formula & space group & case & functional & remark & result \\
\hline
Ca2V2O7 & C2/m & - & r²SCAN & doubtful & CBM effective mass 2.08 mₑ \\
Sr3Zn2Sn4 & C2/m, #12 & (1 1 0) surface plane, t_film = 8.7 Å & HISS & - & calculated E_gap 0.00 eV \\